DFT results

compound & symmetry & case & functional & remark & result \\
\hline
AlP & P42/mnm & Se substituting for P, 1 in 32 & DFT-PBEsol & doubtful & substitution energy 0.51 eV \\
glaserite-type K3NaMo2O8 & P-3m1 & neutral vacancy on the O sublattice (V_O) (2-fold site), relative to the pure elements, supercell of 42 atoms & hybrid DFT (HSE06) & - & formation energy 4.59 eV \\
BaCa3Pd & Pm-3m & neutral B interstitial, 40-atom cell & DFT-PBEsol & - & density of states within about 0.4 eV of the Fermi level 0.882 states/eV per atom \\
BaCdO2 (barium cadmium oxide) & Pnma & (001) surface, 11.9 Å thin film & hybrid DFT (HSE06) & - & theoretical smallest direct gap 2.743 eV \\
VW5Mo6 & Immm & (001) surface, 13.3 Å film & HISS & doubtful: it includes the strain energy of another functional's geometry & surface energy 3.77 J/m2 \\
Ti5TaIr2 intermetallic & P-4m2 & Ru dopant on an Ir site (Ru_Ir), 1-in-8 replacement & AM05 & - & density of states within about 0.4 eV of the Fermi level 1.201 states/eV per atom \\
Cd5S4Se & I-4 & (100) surface, 13.9 Å film & DFT (LDA) & - & ionization potential 5.79 eV \\
BaSrBi4S12 & C2/m & - & SG4 & doubtful: it includes the strain energy of another functional's geometry & formation energy -0.25 eV/atom \\